First-principles data

At the ωB97M-V//r²SCAN+rVV10 level, the etch step HF(g) → F (on 2 Hf) + H (on 1 O) (HF splitting its H-F bond, starting over Hf and O) on clean (001)-oriented slab of monoclinic HfO$_2$ (cell area 1.06 nm²) (remark: not checked against measurements; other bonds change too; the surface is metastable, as it has a lower form) shows a relative energy of the most energetically favourable product found for the same dissociation (separated reactants taken as zero, bonding possibly unlike that in the equation) of -3.16 eV.
According to HSE06-D3(BJ)//r²SCAN+rVV10, the etch step *ZnF + HCl(g) → *ZnF-Cl + H (on 1 F) (HCl splitting its H-Cl bond) on fluorinated wurtzite ZnO(0001), with 5.6 bridging F per nm² (O–Zn = 1.94/2.01/2.04/2.05 Å for one O of the site before the step, 1.08 nm² supercell) (remark: not checked against measurements; other bonds change too; the polar slab has an unscreened field) has an energy of the same dissociation (from the separated reactants to its lowest product found, which may be bonded otherwise than in the equation) of -1.48 eV.
According to rev-vdW-DF2//r²SCAN+rVV10, the etch step HCl(g) → Cl (on 1 Ti) + H (on 1 O) (HCl splitting its H-Cl bond, starting over Ti and O) on hydroxylated anatase TiO2(001), with 4.7 terminal OH per nm² (1.28 nm² cell) (remark: not checked against measurements; other bonds change too) has a relative energy of the most energetically favourable product found for the same dissociation (separated reactants taken as zero, bonding possibly unlike that in the equation) of -0.48 eV.
At the RPBE//r²SCAN+rVV10 level, the etch step HF(g) → F (on 1 Ga) + H (on 1 O) (HF splitting its H-F bond, starting over Ga and O) on bare a-InGaZnO$_4$ (cell area 1.16 nm²) (remark: not checked against measurements; one patch of a glass that a learned potential made; other bonds change too) shows a relative energy of the most energetically favourable product found for the same dissociation (separated reactants taken as zero, bonding possibly unlike that in the equation) of -0.81 eV.
At the r²SCAN+rVV10 level, the etch step *AlF2 + HCl(g) → *AlF2-Cl + H (on 1 O) (HCl splitting its H-Cl bond) on a-Al$_2$O$_3$ with F at an areal density of 7.2 × 10¹⁴ cm⁻² (site with one Al initially bonded to two F (1.65, 1.72 Å) and two O (1.79, 1.82 Å), cell area 1.11 nm²) (remark: not checked against measurements; one patch of a glass that a learned potential made; one site of one small amorphous model; other bonds change too; the surface is metastable, as it has a lower form) shows an energy of the same dissociation (from the separated reactants to its lowest product found, which may be bonded otherwise than in the equation) of -1.57 eV.